{"compound": "hexagonal Ni₆Pt₂LaCaB₂", "space_group": "#191", "system": "neutral La-on-Pt antisite (La(Pt)), cell size N_atoms = 36", "method": "HSEsol", "density of states N(E) averaged over approximately EF ± 0.4 eV [states/eV per atom]": 0.292}
{"compound": "AuAg3In2", "space_group": "P3m1", "system": "Hg substituting for Ag (site 4 of 6), 1 in 24", "method": "DFT-HSE06", "density of states N(E) averaged over approximately EF ± 0.4 eV [states/eV per atom]": 0.289}
{"compound": "TaCo3", "space_group": "P63/mmc", "system": "Ni substituting for Co, 1 in 18", "method": "SOGGA11", "remark": "doubtful: the average over energy may be far from the value at the Fermi level itself, and can even change the other way", "density of states N(E) averaged over approximately EF ± 0.4 eV [states/eV per atom]": 1.075}
{"compound": "tetragonal Ti₂WHfO₈", "space_group": "#115", "system": "N replacing O (N(O)) (next to 1 Ti and 2 W), 12.5% N-doped", "method": "HISS", "density of states N(E) averaged over approximately EF ± 0.4 eV [states/eV per atom]": 0.140}
{"compound": "trigonal MoTi₂C₂Si", "space_group": "#156", "system": "Ga replacing Si (Ga(Si)) (6-fold site), 1 of 8 replaced", "method": "r²SCAN+SOC", "density of states N(E) averaged over approximately EF ± 0.4 eV [states/eV per atom]": 0.380}
{"compound": "TiRu4Al3", "space_group": "I4/mmm", "system": "Co substituting for Ru, 1 in 16", "method": "DFT-PBEsol", "density of states N(E) averaged over approximately EF ± 0.4 eV [states/eV per atom]": 0.667}
{"compound": "orthorhombic TaSc₄P₃N₂", "space_group": "#44", "method": "DFT-r2SCAN", "density of states N(E) averaged over approximately EF ± 0.4 eV [states/eV per atom]": 0.231}
{"compound": "marcasite-type RuN₂", "system": "Zn replacing Ru (Zn(Ru)), 1 of 8 replaced", "method": "DFT-HSE06", "density of states N(E) averaged over approximately EF ± 0.4 eV [states/eV per atom]": 0.187}